First-principles data

C6H7IO3 (#4) by r2SCAN+rVV10 => minimum H–O interatomic distance 0.98 Å, minimum C–H interatomic distance 1.08 Å, minimum C–O interatomic distance 1.24 Å, closest C–C contact distance 1.35 Å, minimum C–I interatomic distance 2.09 Å
PrNpO2I2 (#99) by r2SCAN+rVV10 => minimum Np–O interatomic distance 2.36 Å, minimum Pr–O interatomic distance 2.36 Å, minimum Np–I interatomic distance 3.39 Å, minimum Pr–I interatomic distance 3.43 Å
Sr2AgZn (#11) by r2SCAN meta-GGA => minimum Ag–Zn interatomic distance 2.71 Å, minimum Sr–Ag interatomic distance 3.32 Å
NiZn15 (#187) by r2SCAN meta-GGA => minimum Ni–Zn interatomic distance 2.58 Å, closest Zn–Zn contact distance 2.61 Å
Na3Zn2RhO6 (C2/m) by r2SCAN meta-GGA => minimum Rh–O interatomic distance 1.98 Å, minimum Zn–O interatomic distance 2.11 Å, minimum Na–O interatomic distance 2.32 Å
CdTcO4Cl (#12) by r2SCAN meta-GGA => minimum Tc–O interatomic distance 1.71 Å, minimum Cd–O interatomic distance 2.30 Å, minimum Cd–Cl interatomic distance 2.52 Å
C10H8AuCl2N3O3 (#15) by r2SCAN+rVV10 => minimum C–H interatomic distance 1.08 Å, minimum O–N interatomic distance 1.25 Å, minimum C–N interatomic distance 1.34 Å, minimum Au–N interatomic distance 2.04 Å, minimum Au–Cl interatomic distance 2.28 Å
K3PO4·7H2O (#4) by r2SCAN meta-GGA => minimum H–O interatomic distance 0.98 Å, minimum P–O interatomic distance 1.54 Å, minimum K–O interatomic distance 2.68 Å